Computed values

crystal; symmetry; system; functional; remark; result
zincblende aluminium arsenide; F-43m; pair made of a Si substitutional on Al and a Te substitutional on As, charge 0, atom: Al with 3 As at 2.44 to 2.45 Å and 1 Te at 2.64 Å, 2.6 Å from the defect; DFT (r2SCAN); -; "Bader charge of Al (ground state) 1.98 e; change in the Bader charge of Al (from the perfect crystal) -0.01 e"
Cu; Fm-3m; cleavage through a sheet of Al on Cu sites in the (111) plane, 9.04 Al per nm² or 1 per 2 primitive cells of the plane, neutral cell, cut between atomic planes 2.06 Å apart, with Al in the crystal before cleaving; DFT (r2SCAN); -; "Bader charge of Al 1.36 e; shortest Al-Al distance 2.527 Å; expansion normal to the sheet 0.12 Å"
amorphous SiO2 with 4.1 F per nm²; -; Al atom (bonded to 3 Cl, and to O of the surface) of intact adsorbed AlCl3, coverage 0.69 per nm²; r2SCAN on r2SCAN+rVV10 geometries; "one small patch, and a learned potential made the glass; the surface is metastable, as it has a lower form"; "Bader charge of Al (ground state) 2.40 e; Bader charge of Al (with the core hole, counting its charge) 2.62 e; adsorbate's gain of Bader electrons with the core hole (which overstates the charge transfer) 0.12"
pristine Al(111); -; "surface Al atom (bonded to 8 Al, and to N of the adsorbate; 0.1 Å above the adsorbate-free surface's top heavy atom; one of 2 alike) beside intact adsorbed N2O, surface coverage 0.91 nm⁻²"; r2SCAN on r2SCAN+rVV10 geometries; at best metastable, as a reacted form is lower; "Bader charge of Al (ground state) 0.59 e; Bader charge of Al (with the core hole, counting its charge) -0.64 e"
Al2O3 (amorphous, 7.2 surface OH per nm²); -; "surface Al atom (bonded to 5 O, and to S of the adsorbate; 2.0 Å below the adsorbate-free surface's top heavy atom) beside intact adsorbed HexSH, surface coverage 0.45 nm⁻²"; r2SCAN on r2SCAN+rVV10 geometries; "one small patch, and a learned potential made the glass; the surface is metastable, as it has a lower form"; "Bader charge of Al (ground state) 2.50 e; Bader charge of Al (with the core hole, counting its charge) 2.86 e"
hydroxylated (-111) surface of monoclinic HfO2 with 2.3 terminal and 2.3 bridging OH groups per nm²; -; "Al atom (in C2H6Al; bonded to 2 C, and to 2 O of the surface) of the adsorbed product of the step O-H* + AlMe3 → O-AlMe2* + CH4, surface coverage 0.76 nm⁻²"; r2SCAN on r2SCAN+rVV10 geometries; the product may have lower forms; "Bader charge of Al (ground state) 2.38 e; Bader charge of Al (with the core hole, counting its charge) 2.61 e; adsorbate's gain of Bader electrons with the core hole (which overstates the charge transfer) 0.28"
HfZrO4; Pc; Al on Zr's site next to Y on Hf's site, polar orthorhombic phase, Hf and Zr in alternate (001) planes, charge -2, atom: Al with 6 O at 1.86 to 2.09 Å, part of the defect; DFT (r2SCAN); -; Bader charge of Al (ground state) 2.52 e
wurtzite AlN; P63mc; Sc on Al's site next to a vacancy of N, charge +3; DFT (r2SCAN); -; "Bader charge of Al (mean over 2 atoms 3.3 Å from the defect's centre) 2.40 e; Bader charge of N (mean over 2 atoms 3.6 Å from the defect's centre) -2.39 e; Bader charge of N (one atom 5.1 Å from the defect's centre) -2.44 e"
TaN(001)/a-Al2O3/TaN(001) stack with 4.8 extra O atoms per nm²; -; "Al atom (bonded to 5 O at 1.75 to 1.99 Å; bonded to the added O; 3.8 Å into the amorphous Al2O3 from the electrode's outer plane) at interstitial O (2.0 Å into the amorphous Al2O3 from the electrode's outer plane) in a stack"; DFT (r2SCAN); "one small model of the interface; the stack has a lower, rebuilt form; includes a wider rearrangement of the stack; atoms move off their sites"; "Bader charge of Al (ground state) 2.60 e; gain of electrons on the atom with a core hole (in the bands within about 1 eV of the Fermi level) 0.00"